DFT results

Crystal	Space group	Case	Functional	Remark	Result
tetragonal intermetallic RhSn<sub>4</sub>	#142	r2SCAN-relaxed structure	r²SCAN	-	ρλ along the a axis at constant λ 20.7 ×10⁻¹⁶ Ω m²; resistivity–mean free path product for transport along c, constant-λ approximation 26.1 ×10⁻¹⁶ Ω m²; ρ·λ (constant-MFP model, with ρ taken as 3/Tr σ) 22.2 ×10⁻¹⁶ Ω m²
interface model of monoclinic HfO<sub>2</sub>(001) on a-SiO<sub>2</sub>	-	Hf atom (bonded to 6 O at 1.92 to 2.20 Å; 5.3 Å from the defect's centre; 1.2 Å into the monoclinic HfO2 from the interface) at interstitial H (charge +1; 1.5 Å into the amorphous SiO2 from the interface) in a stack	r2SCAN ΔSCF on HSE06 geometries	atoms' shifts narrowly missed their lab check; one small model of the interface; the frozen core made Hf's shifts 21% too large in test molecules	Hf 4f core-level shift relative to the mean binding energy inside the defect-free monoclinic HfO<sub>2</sub> -0.05 eV
monoclinic HfO2	P21/c	Se on O's site, on the O site with 3 Hf neighbours at a mean 2.08 Å, net spin 0 μB at charge +6 and 1 μB at charge +5, in a metastable form at charge +5	DD-r2SCAN	it has rearranged away from the named sites; one charge is never the lowest (negative U); an unsure charge correction	mass-weighted structural difference ΔQ = (Σ m<sub>i</sub> ΔR_i²)^½ between charge states +6 and +5 4.32 amu^½ Å; max. atomic displacement, +6/+5 0.36 angstrom
the gas-phase dissociation SiH2=NH → SiH2 + NH	-	parent molecule: silanimine	CCSD(T)//ωB97X-D3(BJ)	not checked against measurements	0 K bond dissociation energy 4.63 eV
Ni_Pd in the outermost atomic layer of Pd(111)	-	-	rev-vdW-DF2	this method missed its lab check on pure metals; magnetic, but relaxed without spin	E<sub>f</sub>(Ni_Pd) referenced to solid Pd and FM bulk Ni 0.34 eV
Li-Ti co-doped h-BN-like AlN (4.17% Li, 8.33% Ti of cation sites), constrained to be planar	-	zero stress, one Al<sub>42</sub>Ti<sub>4</sub>Li<sub>2</sub>N<sub>48</sub> special quasirandom structure (SQS)	r2SCAN+rVV10	not checked against measurements	E − E<sub>wz</sub> 137.5 meV per formula unit
gas-phase proton-transfer reaction SiH<sub>2</sub>I<sub>2</sub> + CH<sub>3</sub>OH → SiHI<sub>2</sub>OCH<sub>3</sub> + H<sub>2</sub>	-	-	ωB97M-V//ωB97X-D3(BJ)	-	quantum tunnelling correction factor at 100 °C from the Eckart model for the highest transition state 4.3; quantum tunnelling correction factor at 200 °C from the Eckart model for the highest transition state 2.2; quantum tunnelling correction factor at 300 °C from the Eckart model for the highest transition state 1.7; quantum tunnelling correction factor at 400 °C from the Eckart model for the highest transition state 1.5
Ru substituted at the W position in non-crystalline Ni<sub>55</sub>W<sub>45</sub>	-	mean across local environments, one per site	PBEsol on r2SCAN geometries	not checked against measurements; a learned potential made the glass; only 1 site gave a value; sites were chosen for an easy hop of the host's atom	solute–vacancy binding energy for an adjacent W vacancy (positive = attraction) 0.01 eV; vacancy exchange barrier with a neighboring W vacancy 0.80 eV
thermal ABC-type ALD of Al3Ta (A = TaBr5, B = AlCl3, C = H2) on Al-terminated Al3Ta(110)	-	doses: 10 Pa for 2 s then 100 Pa for 10 s then 100 Pa for 10 s, with 5 s purges	a mean-field microkinetic model on rev-vdW-DF2 (worse than guessing on published processes)	this model missed its lab check; saturation is unsure, as dense layers rebuild the surface; no growth of Al3Ta; that may be false, as this functional puts deposition too far uphill; not yet steady	net GPC (Al, 100 °C) -0.018 atoms/nm²; net GPC (Ta, 100 °C) 0.0090 atoms/nm²
amorphous InGaZnO<sub>4</sub> with 6.9 OH groups/nm²	-	C atom (bonded to 2 H, O and C; one of 4 alike) of intact adsorbed Si(OEt)4, adsorbed at a surface density of 0.86 × 10¹⁴ per cm²	r2SCAN+rVV10	one small patch, and a learned potential made the glass; the surface is metastable, as it has a lower form; partly dissociated, with a bond stretched by over 18%; a bond of the surface opens	minimum C–H bond length 1.09 angstrom; maximum C–H bond length 1.10 angstrom; d_C-O 1.41 angstrom; C-C bond distance 1.52 angstrom; Δz above the uppermost heavy atom of the adsorbate-free surface 2.3 angstrom
the reaction MoO* → Mo* + O* on Mo(110)	-	-	harmonic transition-state theory on optB88-vdW//rev-vdW-DF2	the same calculation in rev-vdW-DF2 missed its lab check on barriers	200 °C forward rate constant, log10(k/s⁻¹) 10.7; 300 °C forward rate constant, log10(k/s⁻¹) 11.0; 400 °C forward rate constant, log10(k/s⁻¹) 11.2; log10 k<sub>b</sub> (s⁻¹ per site, unit coverages) at 300 °C 6.7
H-containing amorphous SiOCN (11 at.% H, simulated as Si<sub>40</sub>O<sub>40</sub>N<sub>18</sub>C<sub>10</sub>H<sub>14</sub>)	-	reaction Si-C + H2O → Si-OH + H-C of one molecule with one Si-C bond, local environment of one typical 1.88 Å bond: 2 O, 1 N and 1 C around the attacked Si, 2 H and 2 Si around the departing C, with angles of 106°, 106° and 129° to the bond at the latter	transition-state theory on r2SCAN+rVV10	not checked against measurements; the glass is a bond-switching model; may be several orders of magnitude too high; no tunnelling or back reaction	intrinsic rate constant at 25 °C with the molecule in place at the bond (log10 of the value in s⁻¹) -21.4; log10(r/s⁻¹) for the per-bond rate r at 25 °C and an equilibrium gas pressure of 1 bar -22.4
O vacancy in a stack of monoclinic HfO<sub>2</sub>(010) sandwiched between Mo(110) electrodes	-	N = 9.4×10¹³ cm⁻², 2.2 Å from the electrode's outermost plane at interface 2, site with 2 Hf and 1 Mo bonds	r²SCAN	one site in one model	Bader charge transfer from defect to electrode, in electrons gained by the electrode 0.73; shortest distance d(Hf–Mo) across the vacancy site 2.85 angstrom
Sc in place of Al paired with a vacancy of N at the 180° domain wall on (10-10) in wurtzite AlN	-	the zigzag inversion boundary IDB*, charge +1, defect at (0.333, 0.667, 0) and (0.333, 0.667, -0.5) of the non-polar parent's cell, one defect per 93 Å² of wall, wall moving held flat	r2SCAN+rVV10	not checked against measurements; uncorrected for its images' field, which can attract the wall	ΔE‡ of the domain-wall step through the defect, easier direction 3.065 eV; activation energy of the single wall step that crosses the defect, taken in the harder direction 3.372 eV; overall migration barrier of the domain wall past the defect in the easier direction 3.379 eV; overall activation energy for the domain wall to cross the defect, harder direction 3.604 eV
amorphous oxide with a metal composition of In:Ga:Zn = 1:3:2	-	O atom (bonded to 1 In, 2 Ga and 1 Zn; 3.54 Å from the defect) at an O vacancy (charge 0; the missing O was bonded to 2 In, 1 Ga and 1 Zn; nearest metals In at 1.8 Å, In at 1.9 Å, Ga at 2.2 Å, Zn at 2.5 Å and Ga at 3.6 Å)	LAK on r2SCAN geometries	such values missed their lab check; a learned potential made the glass	¹⁷O quadrupolar coupling constant C_Q 2.10 MHz
Mn substituting for Cu at the coincidence interface of Al-terminated θ-CuAl2(001) with O-terminated α-quartz SiO2(0001)	-	substitutional at the most loosely packed Cu site, 1.08 nm² per solute, 3:5 supercell matching, rotation 15°, in-plane strain in SiO<sub>2</sub> of 3.5% and -0.4%	r²SCAN	not checked against measurements; an idealized interface, with no sites tried inside the SiO2; the partner has distorted	E<sub>seg</sub> vs. substitutional solute in bulk CuAl<sub>2</sub> (E<sub>seg</sub> < 0: segregation favored) -0.13 eV